DFT results

[PBEsol] Ga2SiS (I-42d), Zn substituting for Ga, 1 in 20 (remark: doubtful): total spin magnetic moment of the cell = 0.417 μB, maximum local spin moment = 0.049 μB
[WC] monoclinic ordered Sc0.5Al0.5N (P2/m, No. 10), Cd_Al defect (site 2 of 2), 1-in-6 replacement (remark: doubtful): total spin magnetic moment of the cell = 0.479 μB, maximum local spin moment = 0.062 μB
[r2SCAN+rVV10] rhombohedral Al7 As1 P6 (R3m, No. 160), neutral V_Al defect (site 2 of 7), simulation box of 56 atoms (remark: doubtful: the moment doesn't fit the electron count, so bands are partly filled on this k-mesh): total spin magnetic moment of the cell = 1.444 μB, maximum local spin moment = 0.237 μB
[r2SCAN] rhombohedral F6 Li1 Ta1 (R-3, No. 148), Pb_Li defect, 1-in-4 replacement: total spin magnetic moment of the cell = 1 μB, maximum local spin moment = 0.268 μB
[MVS] rhombohedral Al4 As3 Ga1 P2 (R3m, No. 160), Cd_Ga defect, 1-in-4 replacement (remark: doubtful: the moment doesn't fit the electron count, so bands are partly filled on this k-mesh): total spin magnetic moment of the cell = 0.536 μB, maximum local spin moment = 0.085 μB
[MS0] thortveitite-type Sc2Ge2O7 (C2/m), W substituting for Ge, 1 in 6: total spin magnetic moment of the cell = 2 μB, maximum local spin moment = 1.386 μB
[r2SCAN+D3(BJ)] alpha-TeO2 (P41212), Br substituting for O, 1 in 16: total spin magnetic moment of the cell = 1 μB, maximum local spin moment = 0.160 μB
[SCAN+rVV10] tetragonal Fe1 Ge2 (I4/mcm, No. 140), Hf_Fe defect, 1-in-8 replacement (remark: doubtful): total spin magnetic moment of the cell = 11.05 μB